Computed values

Within PBE0-D3(BJ)//ωB97X-D3(BJ), the dipolar dissociation (DD) channel e⁻ + Hf(O)H → O⁻ + [HfH]⁺ + e⁻ (gas phase) (remark: not checked against measurements) is found to have a thermochemical threshold energy at 0 K of 13.21 eV.
the gas-phase dissociative electron attachment e⁻ + acac → CH3C(O)CHCO⁻ + CH3 (parent molecule: the neutral radical of the acetylacetonato ligand) was studied in B2GP-PLYP-D3(BJ)//ωB97X-D3(BJ) (remark: not checked against measurements), where its thermochemical threshold energy at 0 K equals 0.34 eV.
Within B2GP-PLYP-D3(BJ)//ωB97X-D3(BJ), the gas-phase dissociative electron attachment e⁻ + BMe2(NEt2) → BMe(NEt2) + CH3⁻ (remark: not checked against measurements) is found to have a thermochemical threshold energy at 0 K of 4.32 eV.
Within PBE0-D3(BJ)//ωB97X-D3(BJ), the dipolar dissociation (DD) channel e⁻ + BF3(OH2) → F⁻ + [BF2(OH2)]⁺ + e⁻ (gas phase) (remark: not checked against measurements) is found to have a thermochemical threshold energy at 0 K of 9.75 eV.
Within ωB97M-V//ωB97X-D3(BJ), the dipolar dissociation (DD) channel e⁻ + InFI2 → I⁻ + [InFI]⁺ + e⁻ (gas phase) (remark: not checked against measurements) is found to have a thermochemical threshold energy at 0 K of 7.60 eV.
Within PBE0-D3(BJ)//ωB97X-D3(BJ), the gas-phase ion-pair formation e⁻ + ZnMe(NSi2H6) → Zn(NSi2H6)⁻ + CH3⁺ + e⁻ (remark: not checked against measurements) is found to have a thermochemical threshold energy at 0 K of 11.10 eV.
Within PBE0-D3(BJ)//ωB97X-D3(BJ), the gas-phase ion-pair formation e⁻ + SiMe2(NMe2)2 → SiMe2(NMe2)⁺ + NMe2⁻ + e⁻ (remark: not checked against measurements) is found to have a thermochemical threshold energy at 0 K of 8.96 eV.
Within ωB97M-V//ωB97X-D3(BJ), the gas-phase dissociative electron attachment e⁻ + SeH(iPr) → SeH⁻ + iPr (remark: not checked against measurements) is found to have a thermochemical threshold energy at 0 K of 0.44 eV.
Within CCSD(T)//ωB97X-D3(BJ), the gas-phase EI fragmentation pathway GeH2(NH2)2 + e⁻ → [GeH2(NH2)]⁺ + NH2 + 2e⁻ (remark: not checked against measurements) is found to have a thermochemical threshold energy at 0 K of 10.45 eV.
the gas-phase ion-pair formation e⁻ + RuI2(CO)3 → RuI(CO)3⁺ + I⁻ + e⁻ was studied in PBE0-D3(BJ)//ωB97X-D3(BJ) (remark: not checked against measurements), where its thermochemical threshold energy at 0 K equals 6.91 eV.
the gas-phase electron-impact dissociative ionization MoH(CO) + e⁻ → CO⁺ + MoH + 2e⁻ was studied in PBE0-D3(BJ)//ωB97X-D3(BJ) (remark: not checked against measurements), where its thermochemical threshold energy at 0 K equals 14.96 eV.
the gas-phase dissociative electron attachment e⁻ + AlMe2(OH) → AlMe2 + OH⁻ was studied in ωB97M-V//ωB97X-D3(BJ) (remark: not checked against measurements), where its thermochemical threshold energy at 0 K equals 3.97 eV.